Computed values

a 2-atom Fe cluster on bare WC(0001), ending in W, lowest form found, unreacted with the surface by r²SCAN+rVV10 (remark: this method missed its lab check) → average adatom–adatom binding energy per atom of the cluster, isolated-adatom reference (positive = attractive) 0.04 eV, energy cost of splitting off one atom as an isolated adatom 0.08 eV, formation energy per atom with respect to bulk metal 0.53 eV, average binding energy per atom of the supported cluster, free-atom reference (positive = bound) 4.35 eV
a 4-atom Pd cluster on bare ZrN(100), lowest form found, unreacted with the surface by PBEsol (remark: the same calculation in r2SCAN+rVV10 missed its lab check; a cluster changed between flat and heaped in this method; the flat form isn't level) → average adatom–adatom binding energy per atom of the cluster, isolated-adatom reference (positive = attractive) 0.55 eV, energy cost of splitting off one atom as an isolated adatom 1.00 eV, formation energy per atom with respect to bulk metal 0.56 eV, average binding energy per atom of the supported cluster, free-atom reference (positive = bound) 3.89 eV, binding energy relative to separate adsorbed clusters of 2 and 2 atoms (positive if bound) 0.79 eV
Au_3/TiO2(110) (rutile, clean surface), most favorable adsorption geometry found, cluster unreacted with the surface by r²SCAN+rVV10 (remark: this method missed its lab check; depends on the slab's thickness) → average adatom–adatom binding energy per atom of the cluster, isolated-adatom reference (positive = attractive) 1.26 eV, energy cost of splitting off one atom as an isolated adatom 1.22 eV, formation energy per atom with respect to bulk metal 1.51 eV, average binding energy per atom of the supported cluster, free-atom reference (positive = bound) 2.31 eV
Zn_3 cluster adsorbed on bare tetragonal W2N(001) adopting the β-Mo2N structure, most favorable adsorption geometry found, cluster unreacted with the surface by r²SCAN+rVV10 (remark: this method missed its lab check; the program warned about an electronic state; the slab's magnetism may be an artefact; the surface is metastable, as it has a lower form) → average adatom–adatom binding energy per atom of the cluster, isolated-adatom reference (positive = attractive) -0.05 eV, energy cost of splitting off one atom as an isolated adatom 0.33 eV
Mg_5 cluster on the clean TiN(100) surface, most favorable adsorption geometry found, cluster unreacted with the surface by RPBE (remark: the same calculation in r2SCAN+rVV10 missed its lab check; a larger cell may hold a lower, longer shape; the flat form may be barely stable, or a saddle) → average adatom–adatom binding energy per atom of the cluster, isolated-adatom reference (positive = attractive) 0.54 eV, energy cost of splitting off one atom as an isolated adatom 0.56 eV, formation energy per atom with respect to bulk metal 0.55 eV, average binding energy per atom of the supported cluster, free-atom reference (positive = bound) 0.78 eV, binding energy relative to separate adsorbed clusters of 3 and 2 atoms (positive if bound) 1.07 eV
a 4-atom Fe cluster on bare RuO2(110), lowest form found, unreacted with the surface by r²SCAN+rVV10 (remark: this method missed its lab check; the slab's magnetism may be an artefact) → average adatom–adatom binding energy per atom of the cluster, isolated-adatom reference (positive = attractive) 0.21 eV, formation energy per atom with respect to bulk metal 0.52 eV, average binding energy per atom of the supported cluster, free-atom reference (positive = bound) 4.36 eV, binding energy relative to separate adsorbed clusters of 2 and 2 atoms (positive if bound) 0.60 eV
a 2-atom Sn cluster on monolayer 1T-PtSe2, lowest form found, unreacted with the surface by PBEsol (remark: the same calculation in r2SCAN+rVV10 missed its lab check) → average adatom–adatom binding energy per atom of the cluster, isolated-adatom reference (positive = attractive) 0.39 eV, energy cost of splitting off one atom as an isolated adatom 0.78 eV
a 2-atom Re cluster on hydroxylated α-Al2O3(0001), with 15.3 bridging OH per nm², lowest form found, unreacted with the surface by PBEsol (remark: the same calculation in r2SCAN+rVV10 missed its lab check; may include a change of the surface itself; the flat form isn't level) → average adatom–adatom binding energy per atom of the cluster, isolated-adatom reference (positive = attractive) 2.41 eV, energy cost of splitting off one atom as an isolated adatom 4.83 eV, formation energy per atom with respect to bulk metal 5.71 eV, average binding energy per atom of the supported cluster, free-atom reference (positive = bound) 3.08 eV
cluster of 4 Sb atoms on the clean Ta termination of θ-TaN(0001), most favorable adsorption geometry found, cluster unreacted with the surface by r²SCAN+rVV10 (remark: this method missed its lab check; a much lower form may have been missed; a larger cell may hold a lower, longer shape; the program warned about an electronic state; the slab's magnetism may be an artefact; the heaped form may be barely stable, or a saddle) → average adatom–adatom binding energy per atom of the cluster, isolated-adatom reference (positive = attractive) -0.10 eV, energy cost of splitting off one atom as an isolated adatom -0.11 eV, average binding energy per atom of the supported cluster, free-atom reference (positive = bound) 5.00 eV
Fe ad-cluster of 2 atoms on Pt(111), most favorable adsorption geometry found, cluster unreacted with the surface by RPBE (remark: the same calculation in r2SCAN+rVV10 missed its lab check) → average adatom–adatom binding energy per atom of the cluster, isolated-adatom reference (positive = attractive) -0.08 eV, energy cost of splitting off one atom as an isolated adatom -0.15 eV, formation energy per atom with respect to bulk metal 0.45 eV, average binding energy per atom of the supported cluster, free-atom reference (positive = bound) 3.82 eV
Ti_n cluster (n = 3) on a 4H-SiC(0001) slab with all top Si atoms singly H-terminated, putative ground state, reactive adsorption included by rev-vdW-DF2 (remark: the same calculation in r2SCAN+rVV10 missed its lab check; it reacts with the surface, and a lower structure may well be missing) → average adatom–adatom binding energy per atom of the cluster, isolated-adatom reference (positive = attractive) 1.88 eV
a 4-atom Co cluster on α-cristobalite SiO2(101) with 4.9 NH2 per nm², lowest form found, unreacted with the surface by HSE06+D3(BJ)//r²SCAN+rVV10 (remark: the same calculation in r2SCAN+rVV10 missed its lab check; may include a change of the surface itself; rests on an intact structure that is metastable against reacting with the surface; the surface is metastable, as it has a lower form) → average adatom–adatom binding energy per atom of the cluster, isolated-adatom reference (positive = attractive) 0.76 eV, average binding energy per atom of the supported cluster, free-atom reference (positive = bound) 1.67 eV, binding energy relative to separate adsorbed clusters of 2 and 2 atoms (positive if bound) 1.12 eV
Mg_6 cluster on Si(100)-(2×1) with H on both dimer atoms, one apiece, most favorable adsorption geometry found, cluster unreacted with the surface by rev-vdW-DF2 (remark: the same calculation in r2SCAN+rVV10 missed its lab check; the intact adatom is only metastable; a larger cell may hold a lower, longer shape; rests on an intact structure that is metastable against reacting with the surface) → average adatom–adatom binding energy per atom of the cluster, isolated-adatom reference (positive = attractive) 0.24 eV, energy cost of splitting off one atom as an isolated adatom 0.58 eV
Mn_n (n = 2) on O-precovered Mo(110) (½ ML O in threefold hollows, 2×1 periodicity), putative ground state, reactive adsorption included by PBEsol (remark: the same calculation in r2SCAN+rVV10 missed its lab check; it reacts with the surface, and a lower structure may well be missing) → average adatom–adatom binding energy per atom of the cluster, isolated-adatom reference (positive = attractive) 0.32 eV, average binding energy per atom of the supported cluster, free-atom reference (positive = bound) 3.29 eV
Nb ad-cluster of 2 atoms on Al(111), most favorable adsorption geometry found, cluster unreacted with the surface by r²SCAN+rVV10 (remark: this method missed its lab check) → average adatom–adatom binding energy per atom of the cluster, isolated-adatom reference (positive = attractive) 1.05 eV, energy cost of splitting off one atom as an isolated adatom 2.09 eV, formation energy per atom with respect to bulk metal 2.06 eV, average binding energy per atom of the supported cluster, free-atom reference (positive = bound) 4.70 eV
Pd_4 cluster on the clean TiC(100) surface, most favorable adsorption geometry found, cluster unreacted with the surface by r²SCAN+rVV10 (remark: this method missed its lab check) → average adatom–adatom binding energy per atom of the cluster, isolated-adatom reference (positive = attractive) 0.39 eV, energy cost of splitting off one atom as an isolated adatom 0.66 eV, average binding energy per atom of the supported cluster, free-atom reference (positive = bound) 3.92 eV, binding energy relative to separate adsorbed clusters of 2 and 2 atoms (positive if bound) 0.72 eV
W_4 cluster on the clean IrO2(110) surface, most favorable adsorption geometry found, cluster unreacted with the surface by r²SCAN+rVV10 (remark: this method missed its lab check; may include a change of the surface itself; a larger cell may hold a lower, longer shape; rests on an intact structure that is metastable against reacting with the surface; the thin slab distorts) → average adatom–adatom binding energy per atom of the cluster, isolated-adatom reference (positive = attractive) 0.29 eV, energy cost of splitting off one atom as an isolated adatom 0.34 eV, formation energy per atom with respect to bulk metal 1.19 eV, average binding energy per atom of the supported cluster, free-atom reference (positive = bound) 7.16 eV, binding energy relative to separate adsorbed clusters of 2 and 2 atoms (positive if bound) -0.61 eV
Ir_3 cluster on an h-BN monolayer, most favorable adsorption geometry found, cluster unreacted with the surface by rev-vdW-DF2 (remark: the same calculation in r2SCAN+rVV10 missed its lab check) → average adatom–adatom binding energy per atom of the cluster, isolated-adatom reference (positive = attractive) 2.31 eV
Ti_4/β-Si3N4(10-10), NH2 density 4.5 nm⁻², NH density 4.5 nm⁻², most favorable adsorption geometry found, cluster unreacted with the surface by rev-vdW-DF2 (remark: the same calculation in r2SCAN+rVV10 missed its lab check; may include a change of the surface itself; rests on an intact structure that is metastable against reacting with the surface) → average adatom–adatom binding energy per atom of the cluster, isolated-adatom reference (positive = attractive) 1.71 eV, energy cost of splitting off one atom as an isolated adatom 2.32 eV
Fe_3 on clean Ge(100)-p(2×2) with buckled dimers, putative ground state, reactive adsorption included by rev-vdW-DF2 (remark: the same calculation in r2SCAN+rVV10 missed its lab check; may include a change of the surface itself; an atom lies within the surface; the lowest form lies wholly beneath the top layer; it reacts with the surface, and a lower structure may well be missing) → average adatom–adatom binding energy per atom of the cluster, isolated-adatom reference (positive = attractive) 0.19 eV, formation energy per atom with respect to bulk metal 0.52 eV, average binding energy per atom of the supported cluster, free-atom reference (positive = bound) 4.51 eV
Mn_3/ZnO(10-10) (wurtzite, bare surface), most favorable adsorption geometry found, cluster unreacted with the surface by rev-vdW-DF2 (remark: the same calculation in r2SCAN+rVV10 missed its lab check; the intact adatom is only metastable; rests on an intact structure that is metastable against reacting with the surface) → average adatom–adatom binding energy per atom of the cluster, isolated-adatom reference (positive = attractive) 0.00 eV, energy cost of splitting off one atom as an isolated adatom -0.34 eV
a 5-atom Sb cluster on hydroxylated monoclinic HfO2(-111), with 2.3 terminal OH and 2.3 bridging OH per nm², lowest form found, unreacted with the surface by PBEsol (remark: the same calculation in r2SCAN+rVV10 missed its lab check; a cluster reacted with the surface in this method) → average adatom–adatom binding energy per atom of the cluster, isolated-adatom reference (positive = attractive) 1.68 eV, energy cost of splitting off one atom as an isolated adatom 1.12 eV, average binding energy per atom of the supported cluster, free-atom reference (positive = bound) 2.58 eV, binding energy relative to separate adsorbed clusters of 3 and 2 atoms (positive if bound) 1.42 eV
Mg_2 cluster on the clean TaC(100) surface, most favorable adsorption geometry found, cluster unreacted with the surface by PBEsol (remark: the same calculation in r2SCAN+rVV10 missed its lab check) → average adatom–adatom binding energy per atom of the cluster, isolated-adatom reference (positive = attractive) 0.32 eV, energy cost of splitting off one atom as an isolated adatom 0.64 eV, formation energy per atom with respect to bulk metal 0.18 eV, average binding energy per atom of the supported cluster, free-atom reference (positive = bound) 1.53 eV
adsorbed Sb2 cluster on the basal plane of monolayer 1T-HfS2, most favorable adsorption geometry found, cluster unreacted with the surface by HSE06+D3(BJ)//r²SCAN+rVV10 (remark: the same calculation in r2SCAN+rVV10 missed its lab check) → average adatom–adatom binding energy per atom of the cluster, isolated-adatom reference (positive = attractive) 0.99 eV, energy cost of splitting off one atom as an isolated adatom 1.97 eV, average binding energy per atom of the supported cluster, free-atom reference (positive = bound) 1.72 eV